## Mo7Si (Pm-3)
DFT (r2SCAN) results
cell volume per atom: 15 Å³ per atom